Calculated properties

amorphous SiO2 with 4.1 OH per 100 Å² of surface, reaction [CHO2]* + HfCp(NMe2)3 → NMe2* + [CHO2]Hf(C5H5)(NMe2)2 (HfCp(NMe2)3 = (cyclopentadienyl)tris(dimethylamido)hafnium) at a full inhibitor layer of HCOOH (bound by HCOOH + OH* → CHO2* + H2O; 4.1 per nm²), 1.45 nm² slab cell, gas phase at 10 Pa / transition-state theory on rev-vdW-DF2//r²SCAN+rVV10 (remark: not checked against measurements; one patch of a glass that a learned potential made; the slab has a lower form; with estimated vibrations) / log10 of the net rate per site in s⁻¹, ignoring competing reactions (150 °C) -19.7 / log10 of the net rate per site in s⁻¹, ignoring competing reactions (250 °C) -17.1 / log10 of the net rate per site in s⁻¹, ignoring competing reactions (350 °C) -15.3